r2SCAN gives MnAl2SeS3 (P1) a shear modulus μ of 23.4 GPa, a Young modulus of 59.6 GPa, a Poisson ratio (ν) of 0.27, a crystal density of 2.98 g cm⁻³, a bulk modulus of 43.3 GPa and a universal anisotropy index A^U of 1.2.

r2SCAN+U predicts that LaBiZnFeO6 (Pc) has a shear modulus μ of 39.5 GPa, a Young modulus of 108 GPa, a Poisson ratio (ν) of 0.36, a crystal density of 6.90 g cm⁻³, a bulk modulus of 130 GPa and a universal anisotropy index A^U of 0.91.

r2SCAN predicts that intermetallic Sr6Pd2Au (P-31m) has a shear modulus μ of 10.7 GPa, a Young modulus of 28.2 GPa, a Poisson ratio (ν) of 0.31, a crystal density of 4.37 g cm⁻³, a bulk modulus of 25.3 GPa and a universal anisotropy index A^U of 0.06.

r2SCAN+rVV10 predicts that barium calcium selenide (BaCa2Se3) (P-3m1) has a shear modulus μ of 30.5 GPa, a Young modulus of 75.6 GPa, a Poisson ratio (ν) of 0.24, a crystal density of 4.34 g cm⁻³, a bulk modulus of 48.4 GPa and a universal anisotropy index A^U of 0.58.

r2SCAN gives barium aluminum nitride (Ba3AlN3) (P2_1/c) a shear modulus μ of 24.9 GPa, a Young modulus of 66.1 GPa, a Poisson ratio (ν) of 0.33, a crystal density of 5.80 g cm⁻³, a bulk modulus of 61.9 GPa and a universal anisotropy index A^U of 0.96.

r2SCAN predicts that SrY3Al8 (P3m1) has a shear modulus μ of 54.6 GPa, a Young modulus of 132 GPa, a Poisson ratio (ν) of 0.20, a crystal density of 3.76 g cm⁻³, a bulk modulus of 73.8 GPa and a universal anisotropy index A^U of 0.16.

r2SCAN predicts that intermetallic Y4ScMg (P4/mmm) has a shear modulus μ of 23.8 GPa, a Young modulus of 60.0 GPa, a Poisson ratio (ν) of 0.26, a crystal density of 3.88 g cm⁻³, a bulk modulus of 42.2 GPa and a universal anisotropy index A^U of 2.4.

r2SCAN gives intermetallic SrPd4Sn2 (I4/mcm) a shear modulus μ of 23.7 GPa, a Young modulus of 66.2 GPa, a Poisson ratio (ν) of 0.40, a crystal density of 8.81 g cm⁻³, a bulk modulus of 108 GPa and a universal anisotropy index A^U of 0.45.

r2SCAN predicts that lanthanum silicide (LaSi5) (Immm) has a shear modulus μ of 48.2 GPa, a Young modulus of 121 GPa, a Poisson ratio (ν) of 0.26, a crystal density of 4.13 g cm⁻³, a bulk modulus of 78.5 GPa and a universal anisotropy index A^U of 0.26.

r2SCAN predicts that strontium ruthenium oxide (Sr3RuO6) (R-3) has a shear modulus μ of 30.6 GPa, a Young modulus of 83.1 GPa, a Poisson ratio (ν) of 0.36, a crystal density of 4.85 g cm⁻³, a bulk modulus of 97.8 GPa and a universal anisotropy index A^U of 0.52.

r2SCAN gives intermetallic RuBe2 (P6_3/mmc) a shear modulus μ of 136 GPa, a Young modulus of 337 GPa, a Poisson ratio (ν) of 0.23, a crystal density of 6.97 g cm⁻³, a bulk modulus of 211 GPa and a universal anisotropy index A^U of 0.00.

r2SCAN gives intermetallic Ru5PdAl6 (Immm) a shear modulus μ of 116 GPa, a Young modulus of 295 GPa, a Poisson ratio (ν) of 0.27, a crystal density of 8.02 g cm⁻³, a bulk modulus of 213 GPa and a universal anisotropy index A^U of 0.04.

r2SCAN+rVV10 gives Ba4TiAs4 (P-43n) a shear modulus μ of 19.1 GPa, a Young modulus of 49.7 GPa, a Poisson ratio (ν) of 0.30, a crystal density of 4.89 g cm⁻³, a bulk modulus of 41.9 GPa and a universal anisotropy index A^U of 0.33.

r2SCAN gives intermetallic Ta3Nb3Ir2 (R32) a shear modulus μ of 124 GPa, a Young modulus of 318 GPa, a Poisson ratio (ν) of 0.29, a crystal density of 14.7 g cm⁻³, a bulk modulus of 247 GPa and a universal anisotropy index A^U of 0.50.

r2SCAN gives Nb4AuAlC2 (P-6m2) a shear modulus μ of 103 GPa, a Young modulus of 263 GPa, a Poisson ratio (ν) of 0.28, a crystal density of 8.69 g cm⁻³, a bulk modulus of 196 GPa and a universal anisotropy index A^U of 0.05.

r2SCAN gives intermetallic FeRh5Pt4 (P4/mmm) a shear modulus μ of 105 GPa, a Young modulus of 277 GPa, a Poisson ratio (ν) of 0.32, a crystal density of 15.8 g cm⁻³, a bulk modulus of 261 GPa and a universal anisotropy index A^U of 0.34.

r2SCAN predicts that intermetallic Ba2Mg5Zn5 (Pmmm) has a shear modulus μ of 21.7 GPa, a Young modulus of 54.6 GPa, a Poisson ratio (ν) of 0.26, a crystal density of 4.16 g cm⁻³, a bulk modulus of 37.6 GPa and a universal anisotropy index A^U of 0.41.

r2SCAN gives intermetallic Sc3RhAl2 (P4/mmm) a shear modulus μ of 42.2 GPa, a Young modulus of 111 GPa, a Poisson ratio (ν) of 0.31, a crystal density of 4.40 g cm⁻³, a bulk modulus of 97.3 GPa and a universal anisotropy index A^U of 3.3.

r2SCAN+rVV10 gives CdIn4Sb4S (R3m) a shear modulus μ of 21.0 GPa, a Young modulus of 54.7 GPa, a Poisson ratio (ν) of 0.31, a crystal density of 5.51 g cm⁻³, a bulk modulus of 47.0 GPa and a universal anisotropy index A^U of 0.73.

r2SCAN predicts that intermetallic Ti2Ni2Ga (P4/mbm) has a shear modulus μ of 74.0 GPa, a Young modulus of 193 GPa, a Poisson ratio (ν) of 0.30, a crystal density of 6.88 g cm⁻³, a bulk modulus of 164 GPa and a universal anisotropy index A^U of 0.11.

r2SCAN+rVV10 gives calcium lanthanum selenide (CaLaSe2) (P4/mmm) a shear modulus μ of 37.6 GPa, a Young modulus of 94.6 GPa, a Poisson ratio (ν) of 0.26, a crystal density of 5.16 g cm⁻³, a bulk modulus of 65.2 GPa and a universal anisotropy index A^U of 1.5.

r2SCAN+rVV10 gives Sb2S6O21 (P-1) a shear modulus μ of 15.5 GPa, a Young modulus of 38.9 GPa, a Poisson ratio (ν) of 0.25, a crystal density of 3.35 g cm⁻³, a bulk modulus of 25.1 GPa and a universal anisotropy index A^U of 1.8.

r2SCAN predicts that Ti2CoB2 (Cmmm) has a shear modulus μ of 165 GPa, a Young modulus of 391 GPa, a Poisson ratio (ν) of 0.19, a crystal density of 5.59 g cm⁻³, a bulk modulus of 208 GPa and a universal anisotropy index A^U of 0.24.

r2SCAN gives strontium rhodium antimonide (SrRh4Sb12) (Im-3) a shear modulus μ of 48.3 GPa, a Young modulus of 123 GPa, a Poisson ratio (ν) of 0.28, a crystal density of 7.84 g cm⁻³, a bulk modulus of 92.3 GPa and a universal anisotropy index A^U of 0.28.

r2SCAN predicts that BaZn2Si2O7 (Cmcm) has a shear modulus μ of 29.7 GPa, a Young modulus of 80.9 GPa, a Poisson ratio (ν) of 0.36, a crystal density of 4.31 g cm⁻³, a bulk modulus of 90.2 GPa and a universal anisotropy index A^U of 1.2.

r2SCAN predicts that strontium silicide (SrSi) (Pnma) has a shear modulus μ of 36.2 GPa, a Young modulus of 86.6 GPa, a Poisson ratio (ν) of 0.20, a crystal density of 3.48 g cm⁻³, a bulk modulus of 47.4 GPa and a universal anisotropy index A^U of 0.12. Measurements on SrSi (CrB type (CaSi isotype), Cmcm) find a density of 3.47 g/cm³ (single crystal, X-ray density).

r2SCAN predicts that zirconium platinum silicide (Zr3Pt4Si4) (Immm) has a shear modulus μ of 97.8 GPa, a Young modulus of 252 GPa, a Poisson ratio (ν) of 0.29, a crystal density of 10.8 g cm⁻³, a bulk modulus of 198 GPa and a universal anisotropy index A^U of 0.05.

r2SCAN predicts that intermetallic ScHf2Zr (Imm2) has a shear modulus μ of 57.0 GPa, a Young modulus of 142 GPa, a Poisson ratio (ν) of 0.24, a crystal density of 8.92 g cm⁻³, a bulk modulus of 92.6 GPa and a universal anisotropy index A^U of 0.01.

r2SCAN+rVV10 predicts that Al2SbAs (I-42d) has a shear modulus μ of 37.8 GPa, a Young modulus of 95.3 GPa, a Poisson ratio (ν) of 0.26, a crystal density of 4.04 g cm⁻³, a bulk modulus of 66.4 GPa and a universal anisotropy index A^U of 0.50.

r2SCAN+U predicts that Ag2NiGaF8 (P2/m) has a shear modulus μ of 14.3 GPa, a Young modulus of 38.7 GPa, a Poisson ratio (ν) of 0.35, a crystal density of 5.12 g cm⁻³, a bulk modulus of 40.9 GPa and a universal anisotropy index A^U of 14.

r2SCAN gives Pr2Mn3Cu9P7 (P-6) a shear modulus μ of 58.9 GPa, a Young modulus of 151 GPa, a Poisson ratio (ν) of 0.28, a crystal density of 6.68 g cm⁻³, a bulk modulus of 115 GPa and a universal anisotropy index A^U of 0.05.

r2SCAN gives MnIr7 (Fm-3m) a shear modulus μ of 207 GPa, a Young modulus of 514 GPa, a Poisson ratio (ν) of 0.24, a crystal density of 20.6 g cm⁻³, a bulk modulus of 333 GPa and a universal anisotropy index A^U of 0.23.